DFT results

- Cs$_{2}$SrSnTe$_{4}$ (I$\bar{4}$2m, no. 121): PBEsol elastic stiffness constant C$_{13}$ 8.58 GPa, elastic stiffness constant C$_{33}$ 38.22 GPa, elastic stiffness constant C$_{44}$ 3.81 GPa, polycrystalline Poisson's ratio ν (Hill average) 0.359, aggregate compressional wave velocity V$_{P}$ 2.045 km s⁻¹, v$_{t}$ (polycrystal) 0.959 km s⁻¹
- Ni$_{2}$SnSb (P$\bar{6}$m2, no. 187), +2.4% biaxial strain in the (0001) plane: PBEsol phonon contribution to the basal-plane electrical resistivity at 300 K 5.875 μΩ cm, phonon-limited resistivity along the c axis at 300 K 15.82 μΩ cm, electron-phonon interaction constant lambda 0.252, electronic mean free path at T = 300 K 13.73 nm
- Nb$_{2}$PtAl$_{3}$ (Cmmm, no. 65): PBEsol+DMFT largest long-lived d-shell local moment in the paramagnetic state 0.081 μ_B, maximum instantaneous local moment of a d shell 1.726 μ_B, quasiparticle mass enhancement factor m*/m$_{b}$ 1.095
- Rb$_{2}$In$_{2}$PbSn (P4mm, no. 99), +1.8% shear strain between [001] and [110]: r2SCAN (remark: doubtful) N(E) within ~0.2 eV of E$_{F}$ 0.181 states/eV per atom
- YZnSbO (P4/nmm, no. 129): r2SCAN formation energy from the elements -1.9 eV per atom
- CuBTeSe (Cc, no. 9): PBEsol v$_{t}$ (polycrystal) 2.779 km s⁻¹, Debye temperature from elastic wave velocities 346.2 K
- BeCd$_{2}$S$_{2}$Se (Imm2, no. 44): PET-MAD-S 1.6 (machine-learned potential) G$_{VRH}$ 24.68 GPa, VRH-averaged elastic modulus E 65.66 GPa, polycrystalline Poisson's ratio ν (Hill average) 0.331, aggregate compressional wave velocity V$_{P}$ 4.559 km s⁻¹, v$_{t}$ (polycrystal) 2.294 km s⁻¹, Debye temperature from elastic wave velocities 272.3 K
- Ca$_{6}$GeO$_{8}$ (Fm$\bar{3}$m, no. 225): rigid-ion Morse (force field) (remark: without LO-TO splitting) highest optical phonon frequency at Γ 682 cm^-1
- Sn$_{5}$PbS$_{2}$Se$_{4}$ (C2/m, no. 12): SOGGA average volume per atom 25 Å3/atom
- Ru3As2 (P-3m1): PBEsol a-axis length 3.963 Å, unit-cell parameter c 5.507 Å, calculated density 10.04 g/cm^3, mean nearest-neighbour (NN) spacing 2.417 Å
- Sb4Se4Br3Cl (P3m1): PET-OMat-S+D3(BJ) (machine-learned potential) formation energy from the elements -0.6 eV per atom
- Ti2Ru3PtAl2 (P4/mmm): PBEsol (remark: without LO-TO splitting) highest optical phonon frequency at Γ 394 cm^-1